Calculations on the reaction Rh(MeCp)* + O* → Rh(cyclo[C(CH2)CHCHCHCH])* + OH* on Rh(111) with harmonic transition-state theory on r²SCAN+rVV10//rev-vdW-DF2 (remark: the same calculation in rev-vdW-DF2 missed its lab check on barriers; an adsorbate's ring lies on the surface, and has nearly left its metal; the barrier may be too low, as DFT didn't follow the whole path; the slab's lower magnetic state isn't used) yield a log10 of the backward rate constant in s⁻¹ (300 °C, per site at unit coverages) of 2.7.